Computed values

Formula & Symmetry & System & Functional & Remark & Result \\
\hline
CuPbOS & Pmmm & - & PBE & - & density of states N(E) averaged over approximately E$_F$ ± 0.2 eV 0.385 states/eV per atom; average Fermi velocity 4.791 10⁵ m/s \\
Bi$_2$Pt$_3$Se$_2$ & I2$_1$3 & -1% uniaxial deformation along [110] & PBE & - & calculated bandgap energy 0.00 eV \\
CrTiCN & P4/mmm & - & PBEsol & not the ground state & magnetic moment 0.53 Bohr magnetons per atom \\
La2ScAlO6 & I4/m & -1% uniaxial strain along [100] & MACE-MPA-0+D3(BJ) (machine-learned potential) & - & volume 11.9 A^3/atom \\
TiZrS$_6$ & - & isolated sheet, biaxial in-plane strain ε = +4.5% & PBEsol & - & strain energy 30.30 meV/atom; mean in-plane 2D stress (positive = tensile) 4.819 N/m \\
Sc2Mn2Fe2O9 & P21/c & - & r2SCAN & - & magnetic moment 0.00 Bohr magnetons per atom \\
Ga$_3$YO$_6$ & R3 & under biaxial strain of -2% in the (0001) plane & PBE & - & ε$_{zz}$ (z normal to the (0001) plane) 1.645 % \\
Al$_3$AgNa$_2$O$_6$ & C2/c & - & PBE & doubtful: it includes the strain energy of another functional's geometry & enthalpy of formation -2.26 eV per atom \\